Computed values

r2SCAN meta-GGA predicts that the (001) surface of PtGa (space group P213) (9.9 Å film) has a DOS within ~0.2 eV of E_F of 0.321 states/eV per atom.
DFT-LDA predicts that the (10-10) surface of Cs2ZrF6 (space group P-3m1) (16.1 Å film) has an E_surf of 0.24 J/m^2.
PET-OMat-S (machine-learned potential) predicts that ordered Ga0.5Al0.5P0.75As0.25 (space group Pmm2, orthorhombic) has a Voigt–Reuss–Hill shear modulus of 45.74 GPa and an isotropic Young's modulus in the Voigt–Reuss–Hill (VRH) scheme of 113.9 GPa.
DFT (PBE) gives nitrogen incorporated on the oxygen sublattice (next to 3 Mg and 3 Zn) in Mg2ZnO3 (magnesium zinc oxide) (space group P-3m1, trigonal) (biaxial ε_∥ = +3% in (0001) ({111} in cubic indices), 1/12 substitution) (remark: doubtful: it includes the strain energy of another functional's geometry) a substitution energy E_sub of 5.06 eV.
HSE06@PBE predicts that SnCa3Hf4O12 (tin calcium hafnium oxide) (space group Im-3, cubic) has a calculated energy gap of 5.50 eV.
r2SCAN meta-GGA predicts that hafnium incorporated on the niobium sublattice in Nb2AlC MAX phase (space group P63/mmc, hexagonal) (1-in-16 replacement) has a lattice parameter a of 3.109 Å, a unit cell dimension c of 14.00 Å, an average nearest-neighbor distance at the 3-coordinate dopant site of 2.229 Å and a relative change in volume per atom of 0.629 %.
DFT (PBEsol) predicts that germanium incorporated on the silicon sublattice in a sheet of SnSiTe (x_Ge = 12.5%) has a DOS within ~0.4 eV of E_F of 0.424 states/eV per atom.
DFT (PBEsol) gives the (0 1 0) W2Co2BP surface (space group Pmn21, orthorhombic) (17.5-Å-thick slab) a DOS within ~0.2 eV of E_F of 0.748 states/eV per atom.